Calculated properties

Crystal	Space group	Case	Functional	Remark	Average carrier speed at the Fermi level [×10⁵ m/s]
sodium tin sulfide NaSnS2	R-3m	structure optimized with r2SCAN	r²SCAN+SOC	the lattice has imaginary phonons at 295 K in one or more functionals	3.93
intermetallic Zr2Zn	I4/mmm	structure optimized with r2SCAN	r²SCAN+SOC	the lattice has imaginary phonons at 295 K in one or more functionals	4.01
pyrite-type SiP2	Pa-3	structure optimized with r2SCAN	DFT (r2SCAN)	-	6.41
intermetallic LuAuIn	P-62m	structure optimized with r2SCAN	LAK	-	7.07